Computed values

| Formula | Case | Functional | Remark | Passivation energy gain relative to 2 free H atoms (positive = bound), for the Fermi level at EV in a-Al₂O₃ [eV] |
|---|---|---|---|---|
| defect complex V_O + 2 H near the heterointerface of an amorphous Al₂O₃ film on amorphous SiO₂ | 2.6 Å into the amorphous Al2O3 from interface 1 | HSE | one site in one model; a nearby site is lower; a lower state of another sort isn't counted; a lower structure may be missing; the passivant doesn't stay bonded at the defect; an unsure charge correction; not checked against measurements | 9.24 |